Computed values

Formula & Symmetry & Case & Functional & Remark & Result \\
\hline
Au2ZnAt4 & I-42m & - & HSEsol & - & theoretical lowest direct bandgap 0.890 eV \\
Ca$_{2}$PN$_{3}$(001) & Cmce, No. 64 & t$_{film}$ = 11.2 Å & DFT (LDA) & - & valence band maximum below the vacuum level 4.45 eV \\
Ta$_{2}$WSe$_{2}$Te$_{4}$ & P3m1, No. 156 & $\mathrm{Ta_{Te}}^{0}$ defect (site 3 of 4), calculated in a cell of 36 atoms & r2SCAN+rVV10 & doubtful: the cells may differ in a second way, such as a distortion that only some of them made, so their differences needn't come from the stated change & DOS within ~0.4 eV of E$_{F}$ 0.427 states/eV per atom \\
NiAgAl$_{2}$(110) & P4/mmm, No. 123 & t$_{film}$ = 12.3 Å & MACE-MPA-0 (machine-learned potential) & - & surface energy per unit area 1.12 J/m² \\